At the DFT-r2SCAN level, wz-AlN:In,La with 4.17% In and 4.17% La as percentages of all cation sites (zero stress, one Al44In2La2N48 special quasirandom structure (SQS)) shows a piezoelectrically stiffened longitudinal sound velocity along the c axis of 10.04 km/s.

At the DFT-HSE06 level, wz-AlN:Mg,Zr with 4.17% Mg and 4.17% Zr as percentages of all cation sites (zero stress, one Al44Mg2Zr2N48 special quasirandom structure (SQS)) shows a piezoelectrically stiffened longitudinal sound velocity along the c axis of 10.45 km/s.